HSE06 gives orthorhombic Sr₈Cu₇Pd (No. 38) (dopants on nearby sites) (remark: doubtful: it includes the strain energy of another functional's geometry) a pair interaction energy E_int (negative values indicate attraction) of 0.222 eV. PBEsol predicts that monoclinic CdGa₆N₂P₅ (No. 5) (middle dopant pair) (remark: doubtful: the reference from which the result counts may be unsound) has a pair interaction energy E_int (negative values indicate attraction) of -0.088 eV. LDA predicts that triclinic Mo₆S₇Br (No. 1) (middle dopant pair) (remark: doubtful: it includes the strain energy of another functional's geometry) has a pair interaction energy E_int (negative values indicate attraction) of 0.973 eV. HSE06 gives triclinic Sn₆Ge₁₄As (No. 1) (widely separated impurity pair) (remark: doubtful: it includes the strain energy of another functional's geometry) a pair interaction energy E_int (negative values indicate attraction) of 0.337 eV. MACE-MPA-0 (machine-learned potential) predicts that triclinic Mo₃ScCo₈ (No. 1) (dopants on nearby sites) has a pair interaction energy E_int (negative values indicate attraction) of 0.074 eV. PBEsol gives Ta4PdIr11 (P4/mmm) (middle pair) (remark: doubtful) a pair interaction energy E_int (negative values indicate attraction) of 0.086 eV. HSE06 gives rhombohedral Y₈SbB₁₈ (No. 160) (middle dopant pair) (remark: doubtful: it includes the strain energy of another functional's geometry) a pair interaction energy E_int (negative values indicate attraction) of 0.608 eV. HISS predicts that triclinic PtAu₅Sn₆Sb₆ (No. 1) (middle dopant pair) (remark: doubtful: it includes the strain energy of another functional's geometry) has a pair interaction energy E_int (negative values indicate attraction) of -0.196 eV.